According to r²SCAN, an O atom (bonded to 2 In and 1 Ga; 3.83 Å from the defect) at an O vacancy holding one H (charge -1; as H on metal; the missing O was bonded to 3 In; nearest metals In at 1.8 Å, In at 2.3 Å, In at 2.5 Å, Zn at 2.9 Å and Ga at 3.0 Å) in amorphous InGaZnO_x (In/Ga/Zn molar ratio 2/3/1) (remark: not checked against measurements; a learned potential made the glass; metals trap two of the electrons, and in HSE06 such forms are almost never as stable as charge +1; without the cell's charged background, about 0.2 eV higher per unit of positive charge; with the core hole its sign may differ) has an initial-state O 1s binding-energy shift (relative to its element's mean in the defect-free film) of -0.01 eV and an initial-state O 1s binding-energy shift (relative to the same atom without the defect) of -0.08 eV.
At the r²SCAN level, an O atom (of a hydroxyl; neighbours In at 2.19 Å (which has 6 O), In at 2.24 Å (6 O), In at 2.48 Å (6 O); H at 0.979 Å; 0.98 Å from the defect) at interstitial H (charge +1; as a hydroxyl; nearest metals In at 2.5 Å, In at 2.7 Å, In at 2.9 Å, In at 3.0 Å and In at 3.1 Å) in amorphous indium gallium oxide with an atomic In:Ga ratio of 3:1 (remark: not checked against measurements; a learned potential made the glass; without the cell's charged background, about 0.2 eV higher per unit of positive charge; with the core hole its sign may differ) shows an initial-state O 1s binding-energy shift (relative to its element's mean in the defect-free film) of 1.11 eV and an initial-state O 1s binding-energy shift (relative to the same atom without the defect) of 1.71 eV.